Calculated properties

Q: What does r2SCAN ΔSCF on r2SCAN+rVV10 geometries give for a surface Co atom (bonded to 7 Si, and to C of the adsorbate; 0.4 Å below the adsorbate-free surface's top heavy atom) beside intact adsorbed CF2 on clean CoSi2(111) surface with Si–Co–Si trilayer termination (adsorbed at an areal density of 0.91/nm²) (remark: its lab check passed, but had no case like this; its calibration, in a metal, may not carry over; at best metastable, as a reacted form is lower)?
A: The Co 2p3/2 core-level binding energy relative to EF (calibrated against one experimental peak) is 778.51 eV.

Task: estimate the RPBE ΔSCF on r2SCAN+rVV10 geometries result for a surface Co atom (bonded to 9 Co, and to N of the adsorbate; 0.2 Å above the adsorbate-free surface's top heavy atom) beside the adsorbed product of the step aniline → NHPh* + H* (aniline dissociates at a bond to H) on bare Co(0001) (coverage 1.19 per nm²) (remark: its lab check passed, but had no case like this; its calibration, in a metal, may not carry over; the product may have lower forms; about the mean of a spin-split line).
Answer: Co 2p3/2 core-level binding energy relative to EF (calibrated against one experimental peak) 778.21 eV

Task: estimate the r2SCAN ΔSCF on r2SCAN+rVV10 geometries result for a Co atom (in C5H5Co; bonded to 5 C, and to 3 Ir of the surface) of reacted CoCp(CO)2 (split into C5H5Co (on Ir) and 2 × CO (on Ir)) on pristine Ir(111) (adsorbed at an areal density of 0.98/nm²) (remark: its lab check passed, but had no case like this; its calibration, in a metal, may not carry over; other products may be lower; less sure for a transition metal in a compound).
Answer: Co 2p3/2 core-level binding energy relative to EF (calibrated against one experimental peak) 778.44 eV